spin-polarised G0W0@r²SCAN run on triclinic CuZnW2O8 (P1, #1), start: r²SCAN finished: lowest empty d level relative to the conduction band minimum (G0W0 on top of r²SCAN) = 0.00 eV